Experimentally, Sc2S3 (Fddd) has a formation enthalpy of -1171.5 kJ/mol (298 K). When Sc2S3 (space group P-3m1) is calculated with HSE06+D3(BJ) (remark: doubtful: it includes the strain energy of another functional's geometry), the formation energy per atom is -2.22 eV/atom.